Computed values

| formula | symmetry | system | method | remark | result |
|---|---|---|---|---|---|
| Ti₂AlN | P6₃/mmc | (101̄0) surface plane, 7.7 Å thick film | HSE06 | - | work function φ 3.99 eV |
| CoNi | Pnma | (0 0 1) surface plane, 9.9 Å thick film | HSE06 | doubtful: it includes the strain energy of another functional's geometry | γ_surf 1.70 J/m² |
| AgCuF6 | R-3 | (11-20) surface, 7.9 Å film | HSE06 | - | calculated bandgap energy 1.32 eV |
| Ru₄Ni | Immm | (0 0 1) surface plane, 6.5 Å thick film | PBEsol | - | work function φ 4.40 eV |
| Ba3Pd2Zn4 | C2/m | Ni substituting for Zn (next to 1 Pd and 2 Zn), 1 in 12 | r2SCAN+rVV10 | - | average DOS within approximately ±0.4 eV of the Fermi level 0.581 states/eV per atom |
| SrCa2Zn2Ga7 | R-3m | - | r2SCAN | - | shear sound speed (polycrystalline) 2.532 km/s; Debye temperature (elastic) 309.4 K |
| CeAl₂Ge₂ | P3̄m1 | - | HSE06 | - | average DOS within approximately ±0.2 eV of the Fermi level 0.674 states/eV per atom; spin polarization near the Fermi level 66.69 %; largest atomic spin magnetic moment 1.040 Bohr magnetons |
| In2Ga2PSb3 | P3m1 | (11-20) surface, 4.3 Å film | PBEsol | - | conduction band minimum below the vacuum level 3.78 eV |
| TiNb | P4/nmm | (0 0 1) surface plane, 19.3 Å thick film | PBEsol | - | γ_surf 1.70 J/m² |
| YbSn3 | Pm-3m | - | HSE06 | doubtful | average DOS within approximately ±0.2 eV of the Fermi level 0.219 states/eV per atom; mean carrier speed at the Fermi energy 8.386 10⁵ m/s |
| TaSn₃TeS₅Se₂ | Pm | - | r2SCAN+rVV10 | - | calculated density 5.452 g/cc; average nearest-neighbor distance 2.570 Å; cell parameter a 6.534 Å; lattice parameter b 3.712 Å; c 12.34 Å; β (conventional cell) 90.40 ° |
| InGa5AlAs7 | R3m | - | r2SCAN | - | cell parameter a 4.052 Å; c 69.58 Å |
| MgRh₂Pt | P4/mmm | neutral Mg vacancy (V_Mg), periodic cell with 32 atoms | r2SCAN | - | average DOS within approximately ±0.4 eV of the Fermi level 0.867 states/eV per atom |
| CaCuPtO₄ | Imma | neutral Cu vacancy (V_Cu), periodic cell with 28 atoms | LC-ωPBE | doubtful: the moment doesn't fit the electron count, so bands are partly filled on this k-mesh | calculated largest spacing between adjacent energy levels near the Fermi level 0.899 eV; calculated electronic gap between occupied and empty levels 0.000 eV; total magnetization of the cell 1.5 Bohr magnetons; largest atomic spin magnetic moment 0.747 Bohr magnetons |
| Sc3AsS2 | C2/m | P substituting for As, 1 in 5 | PBEsol | - | average DOS within approximately ±0.4 eV of the Fermi level 0.430 states/eV per atom |
| BeHg₄Te₅ | - | (010) slab, roughly 9 angstroms thick, using the ordered phase's crystallographic axes | WC | - | conduction band minimum below the vacuum level 4.00 eV |